DFT results

FeCl2 (iron(II) chloride) (R-3m), sheet, 1 ML
functional: DFT (PBE)
net moment: 1.33 μB per atom

FeAl2F9 (P-3m1)
functional: LDA+U
net moment: 0.42 μB per atom